First-principles data

With DFT (LDA), we obtain for K2PbSe2O8 in R-3m a computed lowest direct band-gap energy E_dir of 3.673 eV.
Calculations on Ru5TiSi4 in #123 with DFT-PBEsol (remark: without LO-TO splitting) yield a highest Γ-point phonon frequency of 464 1/cm.
With optB88-vdW, we obtain for β-nickel monoaluminide (+4.5% shear strain between [001] and [110]) a N(E) within ~0.2 eV of EF of 0.411 states/eV per atom, an average vF of 7.188 10⁵ m/s, an E(ε) − E(0) of 8.624 meV per atom and a shear component of the stress tensor of 5.121 GPa.
With DFT-HSE06, we obtain for Al3GaIn2P6 in #157 a computed lowest direct band-gap energy E_dir of 2.462 eV.